[r2SCAN] La-Pd-Cu-In compound La3PdCu2In3 (P-62m): mean Bader charge on lanthanum atoms = 1.35 e, mean Bader charge on palladium atoms = -1.09 e, mean Bader charge on copper atoms = -0.98 e, mean Bader charge on indium atoms = -0.34 e